Simulation summary

## zincblende AsGa in F-43m, boron–zinc defect pair (B_{Ga}–Zn_{Ga}), charge -1, atom: As with 1 B at 2.15 Å, 1 Zn at 2.47 Å and 2 Ga at 2.47 Å, 2.1 Å from the defect
HSE06 ΔSCF on r2SCAN geometries results
remark: such values missed their lab check; one k-point can split like atoms by about 0.3 eV
As 3d binding energy shift with respect to the pristine bulk: -0.31 eV

## monoclinic O2Zr, chlorine–fluorine defect pair (Cl_{O}–F_{O}), charge 0, on the O site with 3 Zr at 2.05 to 2.16 Å, atom: F with 3 Zr at 2.16 to 2.32 Å, 5 O at 2.51 to 2.74 Å and 1 Cl at 2.59 Å, part of the defect
r²SCAN results
ground-state Bader charge of F: -0.81 e

## (0001)-oriented α-quartz (SiO2) with surface fluorine at an areal density of 9.7 atoms/nm², etch step (*O)SiF3 + *Si-F → *O-*Si + SiF4(g) (SiF4 leaving, with a neighbour's F; once the site has reacted with 1 HF), 1.44 nm² cell
r2SCAN+rVV10 results
remark: this method missed its lab check on desorption
ΔE_rxn (to separated products): 2.80 eV

## nitrogen substituting for oxygen near the interface of amorphous Al2O3 on amorphous InGaZnO4, 2.7 Å into the amorphous InGaZnO4 from interface 2, at a site bonded to 1 Ga + 2 In + 1 Zn
TASK results
remark: one site in one model; the glass itself may hold the carrier; the defect moves or rebonds away from this site; not converged with the cell's size; an unsure charge correction; the same calculation in HSE06 missed its lab check
Fermi level above the amorphous InGaZnO4 VBM at which charge states +5 and +4 have equal formation energy: 0.65 eV

## corundum (Al2O3), lanthanum–silicon defect pair (La_{Al}–Si_{Al}), charge 0, spin 1/2, about C1 symmetry, nucleus: Si with 3 O at 1.69 to 1.72 Å, part of the defect and with the most spin
HSE06 results
remark: this charge is never the stable one; the isotropic part lacks core polarization
smallest-magnitude principal value of the ²⁹Si hyperfine tensor: -2090 MHz
²⁹Si A-tensor principal component of second-largest magnitude: -2093 MHz
²⁹Si HF tensor principal value A_ii (largest in magnitude): -2242 MHz

## V_As–H complex near the pseudomorphic In0.5Ga0.5As/InP(001) interface, 0.8 Å into the In0.5Ga0.5As from interface 1
TASK results
remark: one site in one model; a metastable level in HSE06; its depth differs with its charge; the same calculation in HSE06 missed its lab check
thermodynamic charge transition level ε(+2/+1) referenced to the In0.5Ga0.5As valence band maximum: 0.28 eV

## a-In-Zn-O (cation ratio In:Zn = 2:1), Zn atom (neighbours O at 1.97, 1.97, 1.99 and 2.04 Å; nearest metal In at 2.93 Å), defect-free, quenched sample 8
r²SCAN results
remark: not checked against measurements; a learned potential made the glass
initial-state Zn 1s binding energy relative to the average for zinc in the defect-free film: 0.25 eV

## a-In-Zn-O (cation ratio In:Zn = 1:3), O atom (neighbours Zn at 2.06 Å (which has 4 O), Zn at 2.08 Å (4 O), In at 2.13 Å (4 O), In at 2.17 Å (5 O); 2.64 Å from the defect) at an O vacancy holding one H (charge +1; as H on metal; the missing O was bonded to 1 In and 3 Zn; nearest metals Zn at 1.7 Å, Zn at 2.2 Å, In at 2.2 Å, Zn at 2.5 Å and Zn at 3.2 Å)
r²SCAN results
remark: such values missed their lab check; a learned potential made the glass
C_Q(¹⁷O): 2.33 MHz
EFG tensor asymmetry: 0.46

## diamond cubic Si in Fd-3m, boron–tellurium defect pair (B_{Si}–Te_{Si}), net spin 0 μB at charge +1 and 1 μB at charge 0
HSE06 results
remark: depends on the cell's size
E(+/0) - E_VBM: 1.04 eV
E_CBM - E(+/0): 0.09 eV

## Zr–O bond cleavage in Zr(OH)3-OZr(OH)3 (a cluster model of ZrO2) by H3PO4 in aqueous solution, no further explicit waters, etchant at 1 mol/L, a path on which the metal first binds the new group
r2SCAN-D4/SMD//B3LYP-D4 results
remark: this method missed its lab check; includes the metal's uptake of water; the metal may hold too few waters; forms with a further bridge, which can be much lower, were left out
ΔG_RC relative to isolated reactants (T = 25 °C): -27.9 kJ/mol
relative free energy ΔG of IM1 at 25 °C (bond still intact, new ligand other than water at the metal centre, separated reactants taken as zero): -35.2 kJ/mol
relative free energy of the bond-intact second intermediate bearing a new non-aqua ligand on the metal (25 °C, sum of isolated reactants set to zero): -73.5 kJ/mol
free energy of the third activated complex (H transfer) relative to the sum of the individual reactant free energies at 25 °C: -52.3 kJ/mol
ΔG of INT3 vs. separated reactants (bond intact, new ligand other than H2O on the metal, 25 °C): -47.5 kJ/mol
Gibbs energy of the Zr–O bond-forming transition state TS4 referenced to infinitely separated reactants at 25 °C: -43.3 kJ/mol

## amorphous Al2O3/amorphous InGaZn4O7 heterostructure, O vacancy with added N (charge -1; 0.9 Å into the amorphous InGaZn4O7 from the interface; nearest its centre are N at 0.0 Å, Al at 1.9 Å and Ga at 1.9 Å) in a stack
PBEsol on HSE06 geometries results
remark: atoms' shifts narrowly missed their lab check; one small model of the interface
initial-state contribution to the defect-induced Al 2p binding-energy shift of an atom 1.9 Å from the defect's center: -0.80 eV
defect-induced initial-state Ga 2p binding-energy shift for one atom 1.9 Å from the defect center (lower-valued of 2 site types at that distance): -0.74 eV
defect-induced chemical shift of the gallium 2p binding energy (initial state, one atom, higher-valued of 2 environments at 1.9 Å from the defect centre): -0.63 eV
initial-state contribution to the defect-induced Zn 2p binding-energy shift of an atom 2.1 Å from the defect's center: -0.45 eV
defect-induced initial-state O 1s binding-energy shift for one atom 2.8 Å from the defect center (lower-valued of 2 site types at that distance): -0.92 eV
defect-induced chemical shift of the oxygen 1s binding energy (initial state, one atom, higher-valued of 2 environments at 2.8 Å from the defect centre): -0.60 eV

## hydrolysis of the Ge-Ge bond in Ge(GeH3)(OH)2-GeH3 (a cluster model of germanium) in aqueous solution, 6 further explicit waters, in pure water, an alternative to the lowest path found, direct path with no adduct
LC-ωPBE-D3(BJ)/SMD//B3LYP-D4 results
remark: this method missed its lab check; ωB97M-V's barriers for Ge and SiGe are far above those from measured etch rates
effective activation Gibbs energy at 25 °C (maximum rise above the lowest preceding minimum, reactants included): 146.6 kJ/mol

## wurtzite GaN in P63mc, boron–fluorine defect pair (B_{Ga}–F_{i}), charge 0, spin 1/2, about Cs symmetry, nucleus: Ga with 4 N at 1.94 to 1.96 Å, 2.97 Å from the atom with the most spin, mean of 2 alike
PBEsol on HSE06 geometries results
⁶⁹Ga quadrupole coupling constant: 6.38 MHz
∫(ρ↑ − ρ↓) dV over the atom's Voronoi cell: 0.002 electrons

## the reaction NiCp(NO)* → Ni(Cp)* + NO* on Si-terminated NiSi2(111) precovered with 5.2 CH3 per nm², 1.15 nm² cell
harmonic transition-state theory on RPBE//rev-vdW-DF2 results
remark: may be too fast, as any rise to the separated fragments isn't counted; the reactant is unbound in this method, so this means little
log10 of the forward rate constant in s⁻¹ at 200 °C: 8.9
log10 of the forward rate constant in s⁻¹ at 300 °C: 9.7
log10 of the forward rate constant in s⁻¹ at 400 °C: 10.4

## SiO2 on strain-relaxed Si0.75Ge0.25(001), O atom (bonded to 2 Si at 1.61 to 1.69 Å with an angle of 116°; 3.0 Å from the defect's centre; 0.4 Å into the amorphous SiO2 from the interface) at a Ge dangling bond (backed by two Si and one Ge) (charge -1; 1.0 Å into the Si0.75Ge0.25 from the interface) in a stack
r2SCAN ΔSCF on HSE06 geometries results
remark: atoms' shifts narrowly missed their lab check; one small model of the interface; the alloy is an ordered stand-in
O 1s binding energy shift relative to the average inside the defect-free amorphous SiO2: -1.97 eV

## monolayer of MoS2, then modified (S replaced by 2 O: 5.7 per nm²), recoil ejection of SO2 from the surface, kick along the outward normal to the group SO2 as a whole, which has 2 S-O bonds to the surface and whose S lies 0.71 Å below the highest atom, 1.40 nm² cell at 0 K
r2SCAN+rVV10 on r2SCAN geometries results
remark: not checked against measurements
unrelaxed removal energy of neutral SO2 (all atoms fixed): 4.27 eV

## an SnS-type monolayer of PbSnSeTe (Sn and Te above, Pb and Se below), in a form with the polar displacement along the diagonal, on its own relaxed lattice
r2SCAN+rVV10 results
remark: not checked against measurements
relative energy (polar phase set to zero): 0.55 meV per 4-atom cell

## B2Nb in P6/mmm, vacancy-mediated migration of manganese, on Nb's site, paired with a vacancy of Nb
r²SCAN results
Q_Bader(Mn), lowest-energy state: 1.06 e
magnetic moment of Mn in the lowest-energy state: 3.56 μB
ground-state relaxation volume: -6.2 Å³
shortest Mn–B interatomic distance in the most stable configuration: 2.42 angstrom
shortest Mn–Nb interatomic distance in the most stable configuration: 3.10 angstrom

## solid Cu(C14H28N3OS)2 (C14H28N3OS has SMILES CC(C)N(C(=O)N=C([S-])N(C(C)C)C(C)C)C(C)C), molecular crystal, space group P-1, 1 formula unit per primitive cell
rev-vdW-DF2 results
remark: this method missed its lab check on differences between like compounds
zero-point energy change on sublimation: -3.6 kJ/mol

## 5-atom zinc cluster on the bare (110) surface of rutile TiO2, lowest flat-lying form
r2SCAN+rVV10 results
remark: depends on the slab's thickness; the flat form isn't level
shortest intracluster Zn–Zn distance: 2.32 angstrom
minimum distance to surface O atoms: 1.95 angstrom
sum of the Bader charges of the cluster atoms: 1.69 e
net Hirshfeld spin moment of the cluster: 0.0 μB
adhesion energy relative to the free cluster frozen in its supported geometry (positive = bound): 4.67 eV

## the reaction SiH3Cl* → SiH2Cl* + H* on Si-terminated CoSi2(111) precovered with 1.3 iPr-amd per nm², 1.49 nm² cell, iPr-amd: N,N'-diisopropylacetamidinate
r2SCAN+rVV10//rev-vdW-DF2 results
remark: the same calculation in rev-vdW-DF2 missed its lab check on clean surfaces' barriers; any barrier to entering the layer is left out; DFT didn't follow the whole path
apparent activation energy relative to the gas-phase reactant: -0.02 eV

## F diffusion along the Σ17 (530)[001] symmetric tilt grain boundary in bcc Mo
PBEsol results
remark: the same calculation in r2SCAN missed its lab check
diffusion activation energy along [001], including any defect formation: 0.78 eV
diffusion activation energy along [3-50], including any defect formation: 1.48 eV
activation energy in the easiest direction minus the bulk value: 0.13 eV
lowest grain-boundary diffusion activation energy relative to bulk, including the segregation energy: -2.08 eV

## Au in Fm-3m, C trapped at a vacancy, vacancies in equilibrium, under 1 bar each of CH4 and H2, if no compound forms
RPBE on rescaled r2SCAN geometries results
remark: not checked against measurements
common logarithm of the equilibrium C-to-host atom ratio in solid solution at 100 °C: -64.4
common logarithm of the equilibrium C-to-host atom ratio in solid solution at 400 °C: -32.9
common logarithm of the equilibrium C-to-host atom ratio in solid solution at 800 °C: -18.1

## HfO4Zr in Pc, nitrogen–scandium defect pair (N_{O}–Sc_{Hf}), an ordered alloy, in its lowest form at each charge
r²SCAN results
remark: the supercell may bias an open shell's anisotropy; not checked against measurements
minimum eigenvalue of the elastic dipole tensor P(q = +1), electron chemical potential at the VBM (positive for a defect that expands the host): 0.5 eV
elastic dipole P_mid (intermediate eigenvalue, positive for outward expansion of the crystal), charge +1, E_F = VBM: 6.6 eV
P_1 in the +1 charge state for E_F = E_v (elastic dipole principal values ordered P_1 ≥ P_2 ≥ P_3, positive for dilatation of the crystal): 12.3 eV